Calculated properties

Q: What does HSE06 give for Lu2 O7 Sc1 Ta1 [Cmcm]?
A: The electron effective mass is 1.01 electron masses.

Q: What does HSE06 give for Ga1 In2 Sb3 [I-4m2] (remark: doubtful: the gap is so narrow that the bands may be inverted)?
A: The electron effective mass is 0.02 electron masses.

Q: What does r2SCAN give for Cd5 Hg1 Te6 [P31m]?
A: The electron effective mass is 0.08 electron masses.

Q: What does r2SCAN give for Cd1 Pb3 S1 Se2 Te1 [Cm] (remark: doubtful)?
A: The electron effective mass is 0.28 electron masses.

Task: estimate the r2SCAN result for Sr3Sc2Cu2O5Se2 [I4/mmm].
Answer: electron effective mass 0.34 electron masses

Q: What does r2SCAN give for ordered MgMnSe0.5Te1.5 [P-4m2] (remark: not the ground state)?
A: The electron effective mass is 1.81 electron masses.

Task: estimate the HSE06 result for As1 Ba1 Rb1 [F-43m].
Answer: electron effective mass 0.24 electron masses

Task: estimate the vdW-DF3-opt1 result for F3 I1 Zn2 [Cm].
Answer: electron effective mass 0.40 electron masses

Task: estimate the PBEsol result for GaVO4 [F-43m] (remark: doubtful).
Answer: electron effective mass 6.20 electron masses

Q: What does AK13 give for ordered AlP0.2As0.6Sb0.2 [Imm2] (remark: doubtful)?
A: The electron effective mass is 0.44 electron masses.

Q: What does PBEsol+D3 give for ordered LiIn0.5Al0.5Se2 [I-4]?
A: The electron effective mass is 0.25 electron masses.

Task: estimate the WC result for Ca1 H6 Ir1 Rb1 [F-43m].
Answer: electron effective mass 0.68 electron masses